Relaxed structures from a DFT study of a P vacancy near the interface of pseudomorphic In0.5Ga0.5P on GaAs(001)

They can include metastable forms and reference structures, such as a clean host or a free molecule. Learned potentials proposed many of the starting structures, and made any amorphous part.

A periodic cell (As48Ga76In20P47, charge -4, net moment 1 μB), relaxed in r2SCAN:
191
Lattice="11.3359 0 0 0 11.3359 0 0 0 33.8213" pbc="T T T"
Ga 2.829 2.83 0.61
Ga 8.496 2.831 0.613
Ga 5.662 5.663 0.647
Ga 11.33 5.664 0.646
Ga 2.829 8.498 0.613
Ga 8.498 8.499 0.611
Ga 5.662 11.332 0.646
Ga 11.33 11.331 0.647
As 1.401 1.438 2.054
As 7.068 1.438 2.054
As 4.257 4.228 2.055
As 9.925 4.229 2.055
As 1.4 7.106 2.054
As 7.069 7.106 2.053
As 4.257 9.896 2.056
As 9.925 9.896 2.057
Ga 2.847 0.018 3.452
Ga 8.515 0.019 3.452
Ga 0.011 2.85 3.493
Ga 5.68 2.85 3.494
Ga 2.847 5.687 3.451
Ga 8.514 5.686 3.452
Ga 0.013 8.52 3.496
Ga 5.68 8.518 3.494
As 4.26 1.428 4.893
As 9.927 1.431 4.896
As 1.434 4.279 4.89
As 7.102 4.279 4.893
As 4.259 7.096 4.895
As 9.927 7.097 4.894
As 1.436 9.948 4.895
As 7.103 9.947 4.89
Ga 0.028 0.037 6.323
Ga 5.694 0.031 6.321
Ga 2.859 2.868 6.313
Ga 8.527 2.869 6.321
Ga 0.025 5.701 6.321
Ga 5.693 5.7 6.322
Ga 2.861 8.535 6.321
Ga 8.528 8.537 6.316
As 1.445 1.461 7.735
As 7.109 1.452 7.736
As 4.273 4.283 7.733
As 9.945 4.287 7.737
As 1.441 7.12 7.735
As 7.11 7.123 7.732
As 4.28 9.952 7.737
As 9.946 9.954 7.731
Ga 2.869 0.045 9.165
Ga 8.541 0.045 9.168
Ga 0.036 2.885 9.171
Ga 5.694 2.873 9.165
Ga 2.863 5.706 9.169
Ga 8.537 5.719 9.168
Ga 0.034 8.549 9.165
Ga 5.708 8.546 9.171
As 4.283 1.458 10.581
As 9.966 1.461 10.572
As 1.442 4.304 10.591
As 7.116 4.292 10.563
As 4.281 7.131 10.57
As 9.952 7.144 10.579
As 1.446 9.97 10.57
As 7.131 9.959 10.579
Ga 0.042 0.049 12.029
Ga 5.719 0.047 12.012
Ga 2.844 2.858 12.021
Ga 8.549 2.889 11.995
Ga 0.036 5.748 12.031
Ga 5.702 5.712 11.996
Ga 2.87 8.559 12.004
Ga 8.562 8.57 12.039
As 1.446 1.448 13.449
As 7.173 1.442 13.396
As 4.271 4.299 13.388
As 9.948 4.314 13.402
As 7.127 7.124 13.401
As 1.437 7.194 13.434
As 4.283 9.975 13.402
As 9.967 9.992 13.458
Ga 5.725 2.861 14.759
Ga 2.843 5.726 14.816
Ga 5.707 8.552 14.811
Ga 8.621 0.125 14.948
Ga 11.269 2.827 14.866
Ga 8.546 5.727 14.861
Ga 2.835 11.308 14.91
Ga 0.108 8.675 14.955
As 4.331 1.473 16.166
As 1.425 4.282 16.168
As 7.092 4.264 16.203
As 4.29 7.128 16.206
As 9.961 7.181 16.248
As 7.132 9.93 16.225
As 10.116 1.371 16.418
As 1.373 10.14 16.468
Ga 5.687 0.009 17.61
Ga 2.846 2.842 17.579
Ga 8.544 2.815 17.575
Ga 0.011 5.681 17.614
Ga 5.675 5.678 17.617
Ga 2.829 8.548 17.591
Ga 8.541 8.563 17.752
Ga 1.526 1.284 18.886
P 7.152 1.334 18.935
P 4.195 4.342 18.901
P 9.812 4.371 18.919
P 1.472 7.024 18.933
P 7.146 6.986 18.931
P 4.275 9.923 18.931
P 9.907 10.108 18.858
In 11.184 2.678 20.189
In 5.623 2.792 20.312
Ga 2.785 5.623 20.337
In 11.241 8.537 20.271
Ga 2.792 11.163 20.304
Ga 8.492 11.236 20.333
Ga 8.473 5.653 20.363
In 5.676 8.431 20.361
P 4.067 1.357 21.731
P 1.464 4.129 21.682
P 9.695 1.388 21.797
P 7.178 4.192 21.769
P 4.08 7.041 21.777
P 9.771 7.071 21.775
P 1.521 9.796 21.799
P 7.174 9.862 21.808
Ga 2.783 2.78 23.128
In 11.311 5.585 23.113
In 11.309 11.299 23.114
Ga 8.439 2.777 23.205
In 5.631 5.615 23.163
Ga 2.778 8.414 23.213
Ga 8.476 8.459 23.195
In 5.609 11.3 23.161
P 1.497 1.37 24.593
P 7.141 1.364 24.637
P 4.081 4.189 24.591
P 9.761 4.206 24.604
P 1.482 6.991 24.623
P 7.165 7.036 24.616
P 4.084 9.865 24.614
P 9.78 9.886 24.607
In 5.61 2.79 26.031
In 11.3 2.785 26.01
Ga 2.795 5.598 26.016
Ga 8.469 5.621 26.011
In 11.3 8.45 26.014
In 5.631 8.46 26.024
Ga 2.788 11.289 26.004
Ga 8.469 11.288 26.012
P 4.095 7.023 27.448
P 4.083 1.357 27.459
P 9.767 1.363 27.451
P 1.494 4.203 27.461
P 7.16 4.217 27.451
P 9.764 7.031 27.454
P 1.493 9.881 27.451
P 7.168 9.884 27.457
Ga 8.47 2.796 28.84
Ga 2.804 8.46 28.839
Ga 8.471 8.462 28.847
Ga 2.797 2.788 28.854
In 5.637 5.632 28.893
In 11.305 5.63 28.891
In 5.636 11.299 28.89
In 11.304 11.296 28.891
P 1.511 1.402 30.303
P 7.183 1.408 30.295
P 4.088 4.189 30.297
P 9.755 4.19 30.295
P 1.516 7.075 30.295
P 7.183 7.076 30.299
P 4.088 9.855 30.294
P 9.756 9.858 30.298
In 5.647 2.811 31.738
In 11.312 2.812 31.739
Ga 2.813 5.644 31.69
Ga 8.481 5.643 31.69
In 5.647 8.48 31.739
In 11.316 8.479 31.738
Ga 2.813 11.308 31.691
Ga 8.48 11.313 31.69
P 4.169 1.304 33.143
P 9.835 1.305 33.144
P 1.456 4.323 33.143
P 7.125 4.322 33.144
P 4.168 6.973 33.143
P 9.837 6.973 33.143
P 1.457 9.988 33.145
P 7.125 9.991 33.144

A periodic cell (As48Ga76In20P47, charge -3), relaxed in r2SCAN:
191
Lattice="11.3359 0 0 0 11.3359 0 0 0 33.8213" pbc="T T T"
Ga 2.831 2.83 0.619
Ga 8.498 2.831 0.62
Ga 2.831 8.498 0.62
Ga 8.499 8.499 0.62
Ga 5.665 5.665 0.652
Ga 11.333 5.666 0.653
Ga 5.665 11.334 0.653
Ga 11.333 11.333 0.652
As 1.404 1.438 2.055
As 7.072 1.439 2.056
As 4.26 4.229 2.055
As 9.928 4.23 2.055
As 1.404 7.107 2.056
As 7.072 7.106 2.055
As 4.26 9.897 2.055
As 9.929 9.898 2.056
Ga 2.838 0.006 3.458
Ga 8.507 0.007 3.459
Ga 0.003 2.841 3.498
Ga 5.672 2.841 3.499
Ga 2.838 5.675 3.457
Ga 8.506 5.674 3.458
Ga 0.005 8.51 3.5
Ga 5.672 8.508 3.498
As 4.252 1.418 4.89
As 9.919 1.421 4.893
As 1.426 4.269 4.889
As 7.094 4.268 4.893
As 4.251 7.086 4.892
As 9.919 7.087 4.891
As 1.428 9.937 4.894
As 7.095 9.937 4.89
Ga 0.013 0.02 6.326
Ga 5.679 0.015 6.324
Ga 2.845 2.85 6.316
Ga 8.512 2.851 6.324
Ga 0.011 5.684 6.324
Ga 5.678 5.684 6.326
Ga 2.846 8.516 6.324
Ga 8.514 8.52 6.319
As 1.431 1.444 7.73
As 7.095 1.436 7.732
As 4.26 4.266 7.728
As 9.931 4.271 7.732
As 1.427 7.104 7.732
As 7.097 7.107 7.729
As 4.266 9.935 7.732
As 9.932 9.938 7.727
Ga 2.852 0.026 9.166
Ga 8.524 0.027 9.169
Ga 0.02 2.866 9.171
Ga 5.678 2.855 9.166
Ga 2.847 5.687 9.17
Ga 8.521 5.7 9.169
Ga 0.018 8.532 9.166
Ga 5.692 8.528 9.171
As 4.268 1.441 10.575
As 9.95 1.444 10.566
As 1.427 4.287 10.585
As 7.101 4.275 10.558
As 4.267 7.114 10.564
As 9.937 7.126 10.573
As 7.115 9.943 10.574
As 1.431 9.953 10.566
Ga 0.027 0.034 12.029
Ga 5.705 0.032 12.011
Ga 2.83 2.842 12.021
Ga 8.535 2.873 11.995
Ga 0.022 5.731 12.029
Ga 5.688 5.697 11.996
Ga 2.857 8.543 12.003
Ga 8.548 8.554 12.038
As 1.432 1.434 13.444
As 7.159 1.428 13.392
As 4.258 4.285 13.383
As 9.936 4.3 13.399
As 7.114 7.11 13.397
As 1.425 7.178 13.427
As 4.27 9.961 13.397
As 9.953 9.978 13.453
Ga 5.715 2.851 14.758
Ga 2.833 5.715 14.815
Ga 5.697 8.542 14.81
Ga 8.61 0.115 14.947
Ga 11.26 2.817 14.866
Ga 8.537 5.717 14.86
Ga 0.099 8.661 14.949
Ga 2.824 11.297 14.909
As 4.32 1.465 16.163
As 1.417 4.274 16.166
As 7.084 4.256 16.2
As 4.282 7.12 16.202
As 9.952 7.173 16.243
As 7.123 9.923 16.222
As 10.107 1.36 16.414
As 1.361 10.127 16.46
Ga 5.682 0.007 17.608
Ga 2.847 2.845 17.579
Ga 8.54 2.811 17.573
Ga 0.007 5.679 17.613
Ga 5.675 5.678 17.614
Ga 2.823 8.543 17.588
Ga 8.54 8.563 17.749
Ga 1.536 1.302 18.905
P 7.149 1.333 18.933
P 4.197 4.346 18.9
P 9.808 4.372 18.916
P 1.47 7.023 18.931
P 7.146 6.989 18.929
P 4.27 9.922 18.928
P 9.908 10.113 18.852
In 11.183 2.691 20.194
In 5.628 2.799 20.311
Ga 2.789 5.63 20.336
In 11.245 8.545 20.266
Ga 2.8 11.168 20.308
Ga 8.495 11.241 20.329
Ga 8.476 5.66 20.361
In 5.68 8.438 20.358
P 4.075 1.367 21.735
P 1.471 4.138 21.686
P 9.699 1.396 21.798
P 7.184 4.2 21.77
P 4.086 7.05 21.777
P 9.777 7.08 21.775
P 1.526 9.803 21.799
P 7.179 9.869 21.808
Ga 2.793 2.792 23.13
In 11.322 5.6 23.111
In 11.319 11.312 23.111
Ga 8.448 2.79 23.205
In 5.641 5.628 23.16
Ga 2.788 8.427 23.212
Ga 8.486 8.471 23.193
In 5.622 11.313 23.16
P 1.509 1.383 24.596
P 7.154 1.377 24.642
P 4.093 4.206 24.596
P 9.773 4.222 24.606
P 1.494 7.004 24.627
P 7.178 7.049 24.618
P 4.096 9.881 24.616
P 9.791 9.902 24.609
In 5.624 2.806 26.028
In 11.313 2.802 26.006
Ga 2.809 5.615 26.017
Ga 8.482 5.637 26.011
In 5.645 8.477 26.02
In 11.313 8.467 26.011
Ga 2.802 11.305 26.005
Ga 8.483 11.305 26.013
P 4.099 1.377 27.463
P 9.783 1.383 27.456
P 1.509 4.219 27.464
P 7.176 4.232 27.455
P 4.111 7.043 27.452
P 9.78 7.05 27.458
P 1.509 9.896 27.454
P 7.183 9.899 27.46
Ga 8.484 2.813 28.84
Ga 2.818 8.478 28.839
Ga 8.486 8.479 28.846
Ga 2.811 2.805 28.853
In 5.652 5.649 28.889
In 11.321 5.646 28.887
In 5.652 11.316 28.886
In 11.319 11.313 28.887
P 1.528 1.417 30.307
P 7.201 1.423 30.298
P 4.104 4.208 30.299
P 9.771 4.209 30.298
P 1.533 7.09 30.298
P 7.2 7.09 30.302
P 4.104 9.875 30.297
P 9.772 9.877 30.301
In 5.66 2.824 31.733
In 11.324 2.824 31.734
Ga 2.825 5.656 31.691
Ga 8.493 5.656 31.692
In 5.659 8.492 31.734
In 11.329 8.491 31.733
Ga 2.825 11.32 31.693
Ga 8.492 11.325 31.691
P 4.183 1.319 33.144
P 9.849 1.319 33.146
P 1.469 4.332 33.145
P 7.138 4.332 33.145
P 4.182 6.987 33.145
P 9.851 6.988 33.145
P 1.47 9.998 33.147
P 7.138 10 33.146

A periodic cell (As48Ga76In20P47, charge -3), relaxed in r2SCAN:
191
Lattice="11.3359 0 0 0 11.3359 0 0 0 33.8213" pbc="T T T"
Ga 2.837 2.837 0.621
Ga 8.504 2.837 0.621
Ga 2.837 8.505 0.621
Ga 8.505 8.505 0.62
Ga 0.004 0.003 0.652
Ga 5.672 0.002 0.654
Ga 0.003 5.671 0.653
Ga 5.671 5.67 0.653
As 1.406 1.44 2.055
As 7.074 1.44 2.056
As 4.262 4.231 2.056
As 9.93 4.232 2.055
As 1.406 7.108 2.055
As 7.074 7.108 2.055
As 4.263 9.899 2.055
As 9.931 9.899 2.055
Ga 5.661 2.829 3.499
Ga 11.329 2.831 3.497
Ga 2.827 5.664 3.458
Ga 8.496 5.664 3.457
Ga 5.662 8.498 3.498
Ga 11.33 8.497 3.497
Ga 2.829 11.332 3.457
Ga 8.496 11.332 3.457
As 4.237 1.403 4.892
As 9.904 1.405 4.888
As 1.411 4.254 4.891
As 7.081 4.254 4.889
As 4.237 7.072 4.888
As 9.906 7.073 4.891
As 1.414 9.92 4.888
As 7.081 9.922 4.89
Ga 2.815 2.822 6.32
Ga 8.486 2.824 6.319
Ga 5.652 5.657 6.32
Ga 11.32 5.659 6.325
Ga 2.82 8.491 6.319
Ga 8.487 8.492 6.32
Ga 5.655 11.324 6.325
Ga 11.321 11.325 6.316
As 1.392 1.404 7.725
As 7.068 1.408 7.729
As 4.232 4.237 7.723
As 9.899 4.238 7.729
As 1.401 7.076 7.729
As 7.065 7.074 7.724
As 4.235 9.903 7.729
As 9.904 9.91 7.725
Ga 5.64 2.817 9.162
Ga 11.307 2.814 9.165
Ga 2.81 5.646 9.165
Ga 8.472 5.65 9.165
Ga 5.644 8.479 9.166
Ga 11.316 8.493 9.162
Ga 2.809 11.319 9.161
Ga 8.485 11.323 9.166
As 4.217 1.405 10.56
As 9.887 1.408 10.579
As 1.394 4.219 10.561
As 7.047 4.234 10.567
As 4.23 7.056 10.569
As 9.895 7.071 10.554
As 1.396 9.903 10.57
As 7.06 9.902 10.558
Ga 11.33 0.005 12.013
Ga 2.803 2.81 12.028
Ga 8.445 2.814 12.023
Ga 5.62 5.624 12.03
Ga 11.3 5.636 11.985
Ga 2.806 8.467 12.008
Ga 8.475 8.483 11.996
Ga 5.629 11.314 11.991
As 1.4 1.4 13.439
As 6.996 1.407 13.412
As 4.201 4.223 13.448
As 9.875 4.24 13.392
As 1.407 7.009 13.382
As 7.06 7.055 13.395
As 4.216 9.903 13.389
As 9.891 9.916 13.379
Ga 11.322 8.453 14.75
Ga 8.452 0.001 14.806
Ga 5.631 8.476 14.807
Ga 2.883 0.016 14.9
Ga 5.522 2.734 14.934
Ga 0.021 2.914 14.858
Ga 2.723 5.565 14.938
Ga 8.459 5.636 14.858
As 1.387 9.836 16.149
As 9.879 1.434 16.153
As 7.012 4.21 16.239
As 4.239 7.063 16.219
As 9.91 7.099 16.201
As 7.063 9.881 16.202
As 4.051 1.488 16.439
As 1.484 4.062 16.402
Ga 0.031 5.633 17.54
Ga 11.305 11.306 17.505
Ga 5.628 0.018 17.551
Ga 8.494 2.832 17.647
Ga 2.831 8.493 17.643
Ga 8.496 8.499 17.648
Ga 5.621 5.644 17.709
Ga 1.416 1.198 18.948
P 7.119 1.338 18.931
P 4.108 4.315 18.868
P 9.835 4.396 18.916
P 1.474 6.995 18.934
P 7.157 7.004 18.931
P 4.273 9.943 18.93
P 9.854 10.005 18.9
In 0.123 2.969 20.216
Ga 2.959 0.007 20.331
Ga 8.537 0.05 20.338
In 5.628 2.923 20.27
Ga 2.932 5.685 20.336
In 0.036 8.54 20.313
Ga 8.511 5.694 20.36
In 5.726 8.495 20.355
P 9.867 1.512 21.708
P 4.2 1.455 21.797
P 7.238 4.24 21.769
P 1.593 4.317 21.802
P 4.151 7.143 21.808
P 9.822 7.133 21.772
P 1.607 9.924 21.768
P 7.263 9.94 21.779
In 0.037 0.043 23.109
In 5.73 0.043 23.181
Ga 8.557 2.85 23.16
Ga 2.863 2.855 23.163
In 0.042 5.716 23.175
In 5.697 5.678 23.154
Ga 2.859 8.535 23.211
Ga 8.541 8.532 23.189
P 1.562 1.437 24.606
P 7.267 1.447 24.633
P 4.161 4.27 24.619
P 9.835 4.283 24.611
P 7.232 7.105 24.613
P 4.171 9.961 24.625
P 9.848 9.962 24.603
P 1.568 7.118 24.651
Ga 2.861 0.031 26.014
Ga 8.548 0.023 26.021
In 0.029 2.855 26.014
In 5.702 2.854 26.019
Ga 2.863 5.683 26.023
Ga 8.53 5.689 26.011
In 0.026 8.541 26.032
In 5.694 8.522 26.021
P 4.162 1.433 27.462
P 9.838 1.431 27.468
P 1.559 4.274 27.463
P 7.229 4.282 27.462
P 4.162 7.096 27.464
P 9.826 7.101 27.458
P 7.233 9.947 27.456
P 1.563 9.959 27.468
Ga 2.856 2.85 28.85
Ga 8.524 2.851 28.846
Ga 2.855 8.519 28.847
Ga 8.521 8.517 28.847
In 0.025 0.02 28.902
In 5.69 0.013 28.887
In 0.019 5.684 28.887
In 5.69 5.683 28.894
P 1.571 1.459 30.31
P 7.234 1.455 30.3
P 4.138 4.243 30.305
P 9.806 4.244 30.302
P 1.565 7.124 30.3
P 7.235 7.124 30.305
P 4.14 9.91 30.302
P 9.805 9.91 30.303
Ga 2.848 0.009 31.695
Ga 8.512 0.009 31.693
In 0.01 2.844 31.737
In 5.679 2.84 31.735
Ga 2.844 5.678 31.693
Ga 8.514 5.677 31.694
In 0.011 8.509 31.735
In 5.678 8.509 31.736
P 4.2 1.335 33.148
P 9.866 1.336 33.146
P 1.486 4.349 33.147
P 7.154 4.347 33.146
P 4.198 7.003 33.147
P 9.867 7.003 33.147
P 1.487 10.015 33.146
P 7.154 10.016 33.146

A periodic cell (As48Ga76In20P47, charge -2, net moment 1 μB), relaxed in r2SCAN:
191
Lattice="11.3359 0 0 0 11.3359 0 0 0 33.8213" pbc="T T T"
Ga 2.832 2.832 0.621
Ga 8.5 2.833 0.621
Ga 2.832 8.5 0.622
Ga 8.5 8.501 0.622
Ga 5.665 0 0.654
Ga 11.334 -0.001 0.654
Ga 5.666 5.667 0.654
Ga 11.333 5.668 0.654
As 1.404 1.442 2.059
As 7.073 1.443 2.059
As 4.261 4.234 2.059
As 9.928 4.234 2.059
As 1.404 7.112 2.06
As 7.072 7.11 2.059
As 4.26 9.902 2.059
As 9.929 9.903 2.06
Ga 2.841 0.014 3.462
Ga 8.51 0.015 3.463
Ga 0.006 2.849 3.501
Ga 5.676 2.849 3.502
Ga 2.841 5.683 3.461
Ga 8.508 5.682 3.462
Ga 0.008 8.519 3.505
Ga 5.674 8.516 3.501
As 4.254 1.429 4.897
As 9.922 1.431 4.901
As 1.428 4.28 4.896
As 7.096 4.279 4.901
As 4.254 7.097 4.9
As 9.921 7.097 4.898
As 7.096 9.946 4.896
As 1.43 9.95 4.903
Ga 0.018 0.037 6.336
Ga 5.684 0.029 6.328
Ga 2.849 2.865 6.321
Ga 8.517 2.865 6.329
Ga 0.015 5.699 6.327
Ga 5.682 5.698 6.333
Ga 2.851 8.531 6.329
Ga 8.516 8.532 6.324
As 1.437 1.466 7.747
As 7.1 1.45 7.74
As 4.262 4.283 7.739
As 9.936 4.288 7.742
As 1.43 7.12 7.74
As 7.1 7.123 7.743
As 4.271 9.953 7.742
As 9.935 9.953 7.736
Ga 2.862 0.048 9.174
Ga 8.53 0.044 9.173
Ga 0.028 2.895 9.183
Ga 5.685 2.872 9.168
Ga 2.852 5.709 9.175
Ga 8.528 5.717 9.177
Ga 0.022 8.549 9.17
Ga 5.695 8.549 9.18
As 4.281 1.463 10.591
As 9.958 1.463 10.575
As 1.431 4.324 10.609
As 7.106 4.292 10.568
As 4.267 7.136 10.578
As 9.944 7.147 10.588
As 1.436 9.974 10.572
As 7.12 9.964 10.59
Ga 0.041 0.059 12.027
Ga 5.72 0.057 12.028
Ga 2.845 2.876 12.021
Ga 8.542 2.89 11.996
Ga 5.695 5.718 11.995
Ga 2.855 8.569 12.009
Ga 8.549 8.569 12.044
Ga 0.03 5.774 12.059
As 7.181 1.45 13.42
As 1.446 1.463 13.444
As 4.267 4.317 13.394
As 9.937 4.32 13.406
As 7.116 7.127 13.408
As 4.278 9.976 13.409
As 1.425 7.243 13.479
As 9.954 10.011 13.459
Ga 5.734 2.888 14.759
Ga 2.845 5.752 14.82
Ga 5.702 8.556 14.819
Ga 2.876 0.031 14.89
Ga 11.284 2.855 14.853
Ga 8.542 5.735 14.862
Ga 8.622 0.111 14.972
Ga 0.048 8.722 14.998
As 4.354 1.497 16.171
As 1.425 4.305 16.154
As 7.101 4.272 16.216
As 4.284 7.144 16.224
As 7.125 9.924 16.241
As 9.946 7.183 16.268
As 10.132 1.407 16.423
As 1.446 10.198 16.501
Ga 5.694 0.023 17.612
Ga 2.76 2.785 17.557
Ga 8.545 2.824 17.602
Ga 5.642 5.648 17.628
Ga 0.022 5.689 17.61
Ga 2.852 8.552 17.651
Ga 8.514 8.539 17.767
Ga 1.322 0.923 18.414
P 7.162 1.333 18.942
P 4.145 4.287 18.883
P 9.87 4.333 18.921
P 1.473 7.026 18.942
P 7.128 6.951 18.942
P 9.899 10.079 18.852
P 4.253 9.978 18.954
In 11.298 2.591 20.144
In 5.608 2.782 20.304
Ga 2.793 5.609 20.328
In 11.225 8.518 20.283
Ga 2.681 11.195 20.304
Ga 8.503 11.227 20.329
Ga 8.487 5.618 20.375
In 5.668 8.438 20.369
P 4.025 1.35 21.695
P 1.48 4.094 21.652
P 9.746 1.368 21.762
P 7.176 4.17 21.76
P 4.083 7.03 21.769
P 9.765 7.052 21.777
P 1.497 9.783 21.806
P 7.183 9.859 21.8
Ga 2.791 2.773 23.134
In 11.312 5.556 23.094
In 5.59 11.291 23.13
In 11.308 11.284 23.145
Ga 8.467 2.768 23.18
In 5.644 5.611 23.16
Ga 2.789 8.408 23.21
Ga 8.477 8.452 23.199
P 1.506 1.369 24.596
P 7.149 1.355 24.595
P 4.092 4.188 24.584
P 9.769 4.196 24.597
P 1.488 6.973 24.599
P 7.172 7.032 24.615
P 4.089 9.864 24.607
P 9.778 9.874 24.614
In 5.634 2.787 26.012
In 11.31 2.787 26.013
Ga 2.805 5.599 26.011
Ga 8.481 5.62 26.009
In 11.315 8.438 26.006
In 5.64 8.463 26.021
Ga 2.801 11.291 26.007
Ga 8.466 11.29 26.005
P 9.771 1.367 27.444
P 7.172 4.218 27.444
P 4.104 7.029 27.443
P 1.504 9.879 27.443
P 4.104 1.365 27.451
P 1.506 4.209 27.458
P 9.777 7.032 27.452
P 7.175 9.889 27.455
Ga 2.814 2.795 28.848
Ga 8.481 2.802 28.839
Ga 2.815 8.467 28.838
Ga 8.484 8.469 28.843
In 5.65 5.638 28.885
In 11.32 5.636 28.89
In 5.649 11.307 28.89
In 11.314 11.3 28.88
P 1.525 1.408 30.295
P 7.198 1.417 30.296
P 4.102 4.2 30.295
P 9.768 4.2 30.295
P 1.53 7.084 30.296
P 7.197 7.083 30.295
P 4.1 9.866 30.294
P 9.769 9.868 30.296
In 5.66 2.821 31.734
In 11.327 2.818 31.732
Ga 2.825 5.652 31.691
Ga 8.492 5.652 31.69
In 5.66 8.488 31.733
In 11.328 8.489 31.734
Ga 2.823 11.317 31.691
Ga 8.492 11.321 31.691
P 4.18 1.317 33.143
P 9.849 1.318 33.145
P 1.468 4.33 33.144
P 7.137 4.331 33.146
P 4.181 6.986 33.145
P 9.849 6.986 33.144
P 1.469 9.998 33.147
P 7.137 9.999 33.145

A periodic cell (As48Ga76In20P47, charge -2, net moment 1 μB), relaxed in r2SCAN:
191
Lattice="11.3359 0 0 0 11.3359 0 0 0 33.8213" pbc="T T T"
Ga 2.834 2.836 0.623
Ga 8.502 2.836 0.623
Ga 2.834 8.504 0.623
Ga 8.502 8.504 0.622
Ga 0.001 0.001 0.655
Ga 5.669 0 0.655
Ga 0.001 5.668 0.654
Ga 5.668 5.668 0.656
As 1.401 1.439 2.059
As 7.067 1.439 2.06
As 4.256 4.23 2.061
As 9.925 4.231 2.059
As 1.4 7.106 2.059
As 7.069 7.107 2.059
As 4.257 9.899 2.059
As 9.925 9.898 2.059
Ga 5.65 2.825 3.505
Ga 11.32 2.827 3.501
Ga 2.817 5.66 3.462
Ga 8.487 5.661 3.462
Ga 5.653 8.495 3.501
Ga 11.32 8.493 3.502
Ga 2.819 11.328 3.461
Ga 8.486 11.328 3.461
As 4.222 1.4 4.903
As 9.892 1.403 4.895
As 1.398 4.25 4.9
As 7.068 4.252 4.897
As 4.225 7.07 4.896
As 9.893 7.07 4.9
As 1.401 9.918 4.896
As 7.069 9.919 4.899
Ga 2.796 2.816 6.33
Ga 8.47 2.819 6.323
Ga 5.636 5.653 6.326
Ga 11.304 5.652 6.332
Ga 2.804 8.486 6.323
Ga 8.471 8.487 6.328
Ga 5.637 11.319 6.331
Ga 11.304 11.32 6.322
As 1.367 1.398 7.743
As 7.049 1.405 7.738
As 4.215 4.234 7.734
As 9.879 4.233 7.74
As 1.383 7.071 7.739
As 7.046 7.071 7.74
As 4.215 9.898 7.74
As 9.885 9.907 7.737
Ga 5.619 2.812 9.167
Ga 11.274 2.806 9.18
Ga 2.789 5.64 9.171
Ga 8.451 5.643 9.173
Ga 5.62 8.475 9.177
Ga 11.296 8.486 9.165
Ga 2.785 11.309 9.169
Ga 8.46 11.318 9.173
As 4.193 1.4 10.568
As 9.844 1.404 10.606
As 1.371 4.211 10.571
As 7.022 4.227 10.584
As 4.205 7.051 10.586
As 9.875 7.067 10.564
As 1.371 9.891 10.587
As 7.033 9.903 10.575
Ga 2.774 2.794 12.028
Ga 5.601 5.622 12.038
Ga 11.279 5.63 11.986
Ga 2.777 8.453 12.024
Ga 8.45 8.477 11.996
Ga 5.599 11.317 12
Ga 11.294 11.327 12.014
Ga 8.395 2.806 12.057
As 1.367 1.386 13.442
As 9.851 4.239 13.4
As 1.38 6.99 13.409
As 7.039 7.052 13.407
As 4.197 9.896 13.404
As 9.855 9.908 13.391
As 6.922 1.408 13.472
As 4.162 4.22 13.455
Ga 11.317 2.894 14.847
Ga 11.281 8.435 14.752
Ga 5.615 8.472 14.817
Ga 8.414 11.328 14.813
Ga 8.436 5.63 14.86
Ga 2.805 11.293 14.886
Ga 5.447 2.786 14.993
Ga 2.72 5.556 14.961
As 9.847 1.429 16.143
As 4.236 7.059 16.236
As 9.89 7.082 16.215
As 1.348 9.8 16.166
As 7.039 9.88 16.223
As 6.997 4.214 16.265
As 1.439 4.04 16.408
As 3.963 1.394 16.495
Ga 0.034 0.07 17.496
Ga 8.479 2.814 17.644
Ga 0.015 5.627 17.564
Ga 2.812 8.475 17.647
Ga 5.617 11.32 17.616
Ga 5.646 5.674 17.727
Ga 8.533 8.539 17.66
Ga 1.866 1.445 18.413
P 7.115 1.332 18.945
P 4.144 4.325 18.87
P 9.87 4.33 18.917
P 1.472 6.979 18.944
P 7.204 7.023 18.941
P 9.921 10.063 18.886
P 4.224 9.944 18.955
In 0.24 2.863 20.148
Ga 8.562 0.047 20.332
Ga 2.961 0.142 20.313
In 5.659 2.945 20.288
Ga 2.947 5.677 20.335
In 0.059 8.564 20.307
Ga 8.558 5.683 20.372
In 5.734 8.499 20.368
P 9.927 1.502 21.663
P 1.629 9.991 21.714
P 4.235 1.485 21.813
P 1.623 4.271 21.768
P 7.27 4.255 21.772
P 4.163 7.138 21.8
P 9.857 7.141 21.761
P 7.287 9.94 21.767
In 0.054 0.04 23.12
Ga 8.612 2.863 23.137
In 0.068 5.697 23.147
In 5.758 0.037 23.182
Ga 2.89 2.861 23.191
In 5.717 5.686 23.163
Ga 8.561 8.528 23.187
Ga 2.884 8.575 23.173
P 1.577 1.439 24.606
P 7.308 1.456 24.6
P 4.184 4.279 24.622
P 9.865 4.287 24.601
P 1.591 7.129 24.599
P 7.252 7.111 24.608
P 4.19 9.967 24.614
P 9.864 9.959 24.596
Ga 2.877 0.033 26.016
Ga 8.566 0.027 26.015
In 0.048 2.858 26.021
In 5.733 2.851 26.009
Ga 2.88 5.703 26.011
Ga 8.549 5.69 26.008
In 0.046 8.529 26.017
In 5.709 8.525 26.021
P 4.183 1.437 27.449
P 9.843 7.102 27.449
P 7.246 9.955 27.446
P 9.851 1.434 27.462
P 1.575 4.29 27.451
P 7.247 4.284 27.452
P 4.174 7.102 27.458
P 1.575 9.954 27.454
Ga 2.871 2.857 28.84
Ga 8.535 2.851 28.847
Ga 2.864 8.522 28.847
Ga 8.533 8.52 28.842
In 0.036 0.015 28.897
In 5.7 0.014 28.888
In 0.029 5.684 28.889
In 5.7 5.681 28.889
P 1.58 1.462 30.296
P 7.241 1.458 30.297
P 4.147 4.245 30.3
P 9.814 4.244 30.299
P 1.573 7.127 30.298
P 7.242 7.126 30.296
P 4.147 9.912 30.299
P 9.813 9.911 30.298
Ga 2.851 0.011 31.693
Ga 8.517 0.008 31.693
In 0.016 2.84 31.735
In 5.682 2.839 31.736
Ga 2.849 5.678 31.693
Ga 8.517 5.677 31.693
In 0.014 8.508 31.736
In 5.682 8.507 31.735
P 4.2 1.336 33.148
P 9.867 1.336 33.146
P 1.487 4.348 33.146
P 7.154 4.348 33.146
P 4.199 7.003 33.148
P 9.866 7.003 33.147
P 1.487 10.017 33.145
P 7.155 10.016 33.145
